Crystal & Space group & Case & Method & Remark & Result \\
\hline
BaCaAl$_{4}$Se$_{4}$Te$_{4}$ & No. 21 & uniaxial strain ε = -0.75% along [010] & r2SCAN & - & longest Al bond length in the first coordination shell 2.654 Å; average lateral strain 0.153 % \\
AlIn$_{2}$Sb$_{3}$ & No. 44 & uniaxial strain ε = -2% along [100] & r2SCAN & - & longest Al bond length in the first coordination shell 3.741 Å; average lateral strain 0.155 % \\
C$_{6}$H$_{8}$Al$_{2}$O$_{4}$ & No. 2 & - & rVV10 & - & longest Al bond length in the first coordination shell 1.950 Å \\
MoCr$_{5}$AlGa & No. 25 & ε$_{biax}$ = -1.2% in the (001) plane & r2SCAN & - & longest Al bond length in the first coordination shell 2.653 Å; (001) out-of-plane strain 0.795 % \\
In2Al6AsPSb6 & Cm & -4.5% biaxial strain in the (001) plane & HSE06 & - & longest Al bond length in the first coordination shell 2.660 Å; (001) out-of-plane strain 2.540 % \\
PtCo2CuRuAl5 & Cm & -3% uniaxial strain along [010] & r2SCAN & - & longest Al bond length in the first coordination shell 3.057 Å; average lateral strain 0.976 % \\
LaZn$_{2}$GaAl & No. 44 & ε$_{biax}$ = +1% in the (001) plane & r2SCAN & - & longest Al bond length in the first coordination shell 2.613 Å; (001) out-of-plane strain -1.032 % \\
TaNb$_{2}$Ni$_{2}$Al$_{7}$ & No. 8 & uniaxial strain ε = -1.5% along [010] & r2SCAN & - & longest Al bond length in the first coordination shell 3.018 Å; average lateral strain 0.333 % \\
CePd2Al3In5 & Cm & -3% biaxial strain in the (100) plane & PBEsol & - & longest Al bond length in the first coordination shell 2.989 Å; (100) out-of-plane strain 3.710 % \\
MnAlB & C2/m & +3.6% biaxial strain in the (001) plane & r2SCAN & - & longest Al bond length in the first coordination shell 2.183 Å; (001) out-of-plane strain -2.764 % \\
In$_{2}$Al$_{3}$PAs$_{4}$ & No. 44 & - & PBEsol & - & longest Al bond length in the first coordination shell 2.478 Å \\
Co2Al3 & I4/mmm & at 4.5 GPa & PBEsol & doubtful & longest Al bond length in the first coordination shell 2.915 Å \\